| Compound | Case | Method | Remark | Molecular adsorption energy, E(surface + molecule) − E(surface) − E(molecule) [eV] |
|---|---|---|---|---|
| clean Cu(111) surface | dicarbonyl(cyclopentadienyl)cobalt adsorbed on a full inhibitor layer of aniline (bound by aniline → C6H6N* + ½ H2; 5.4 per nm²), supercell area of 1.48 nm² | optB88-vdW//r2SCAN+rVV10 | not checked against measurements | -0.53 |
| amorphous SiO2 with 4.1 OH per nm² | bis(N,N'-diisopropylacetamidinato)manganese adsorbed, 1.45 nm² cell | r2SCAN+rVV10 | not checked against measurements; one patch of a glass that a learned potential made; the slab has a lower form | -1.78 |
| amorphous HfO2 surface with an OH density of 6.7 nm⁻² | (cyclopentadienyl)tris(dimethylamido)hafnium adsorbed on a full inhibitor layer of 1,2,4-triazole (bound by triazole + OH* → C2H2N3* + H2O; 4.2 per nm²), less one molecule per cell,, supercell area of 1.19 nm² | r2SCAN+rVV10 | not checked against measurements; one patch of a glass that a learned potential made | -1.00 |
| bare Mo(110) | triisobutylaluminium adsorbed on a full inhibitor layer of butanethiol (bound by BuSH → C4H9S* + ½ H2; 5.9 per nm²), less one molecule per cell,, 1.54 nm² cell | r2SCAN+rVV10 | not checked against measurements | -0.65 |
| bare W(110) | tris(tert-butoxy)(hydroxy)silane adsorbed on a full inhibitor layer of aniline (bound by aniline → C6H6N* + ½ H2; 2.7 per nm²), 1.48 nm² cell | optB88-vdW//r2SCAN+rVV10 | not checked against measurements | -1.31 |
| TiN(100) (clean surface) | MoO2Cl2 adsorbed on a full inhibitor layer of 1,3-diisopropylimidazol-2-ylidene (bound by IiPr → C9H15N2* + ½ H2; 1.7 per nm²), supercell area of 1.78 nm² | optB88-vdW//r2SCAN+rVV10 | not checked against measurements; its electronic state is in doubt | -3.62 |
| bare Ru(0001) | tricarbonyl(trimethylenemethane)ruthenium adsorbed on a full inhibitor layer of octylphosphonic acid (bound by OctPO3H2 → PC8H18O3* + ½ H2; 5.7 per nm²), 1.57 nm² cell | r2SCAN+rVV10 | not checked against measurements | -0.34 |
| a-Si3N4 slab terminated by NH2 (4.3 nm⁻²) and NH (4.3 nm⁻²) | bis(cyclopentadienyl)dihydridomolybdenum adsorbed on a full inhibitor layer of acetic acid (bound by AcOH + NH2* → C2H3O2* + NH3; 4.3 per nm²), supercell area of 1.16 nm² | r2SCAN+rVV10 | not checked against measurements; one patch of a glass that a learned potential made; the slab has a lower form | -0.84 |
| Co native oxide surface model: wurtzite CoO(0001), 5.7 OH/nm², all bridging | tricarbonyl(trimethylenemethane)ruthenium adsorbed on a full inhibitor layer of butylphosphonic acid (bound by BuPO3H2 → PC4H10O3* + H*; 2.8 per nm²), supercell area of 1.40 nm² | optB88-vdW//r2SCAN+rVV10 | not checked against measurements; this method nearly closes the oxide's gap | -0.86 |
| clean c-TaN(100), distorted | acetylacetone (enol) adsorbed, supercell area of 1.54 nm² | RPBE//r2SCAN+rVV10 | not checked against measurements; a structure isn't fully relaxed; its electronic state is in doubt; the ideal slab's distortion is peculiar to this cell | -1.15 |